Computed values

| compound | space group | method | remark | mixing enthalpy (reference states: Se and S, both in space group P3221) [meV/atom] |
|---|---|---|---|---|
| Se2S7 | P1 | PBE+D3(BJ) | doubtful: the cell and its end members may not have kept one structure | 18.29 |
| SeS2 | C2 | PBE+D3(BJ) | doubtful: the cell and its end members may not have kept one structure | 23.19 |